Calculated properties

amorphous Ga-Zn oxide (Ga:Zn = 1:2), Zn atom (neighbours O at 2.00, 2.00, 2.02 and 2.36 Å; nearest metal Zn at 2.73 Å; 2.25 Å from the defect) with the most spin in its sphere at an O vacancy (charge +1; the missing O was bonded to 4 Zn; nearest metals Zn at 1.8 Å, Zn at 2.2 Å, Zn at 2.2 Å, Zn at 2.5 Å and Zn at 3.3 Å)
functional: HSE06 on r2SCAN geometries
remark: a learned potential made the glass; it may ionize in a larger cell; this form is never the stable one in HSE06
Ns↑ − Ns↓ in the atom's PAW sphere: 0.049 electrons
l = 1 projected spin population in the atom's PAW augmentation sphere: 0.026 electrons
d contribution to the atomic spin moment inside the PAW sphere: 0.011 electrons

clean Rh(111) surface, C atom (in C2H6N; bonded to 3 H and N; one of 2 alike) of reacted Ta(NMe2)5 (split into C8H24N4Ta (on Rh) and C2H6N (on Rh)), adsorbed at a surface density of 1.01 × 10¹⁴ per cm²
functional: r2SCAN on r2SCAN+rVV10 geometries
remark: other products may be lower
ground-state partial charge on C from Bader analysis: 0.35 e
Q_Bader of C (final state, incl. core-hole charge): -0.79 e
ΔN_Bader of the adsorbate (core-hole state minus ground state, overestimates charge transfer): 0.66